First-principles data

dissociation of adsorbed HCOOH into adsorbed CHOH and O on Br-precovered Mo(110) (5.3 Br atoms per nm²), 1.12 nm² cell / harmonic transition-state theory on rev-vdW-DF2 (remark: this method missed its lab check on clean surfaces' barriers; the layer rearranges into a higher form than its reference, and a lower one may exist; the barrier may be too high, as the path starts above the reactants' lowest state) / log10 of the rate constant of the forward reaction in s⁻¹ at 200 °C 9.3 / log10 of the rate constant of the forward reaction in s⁻¹ at 300 °C 10.0 / log10 of the rate constant of the forward reaction in s⁻¹ at 400 °C 10.5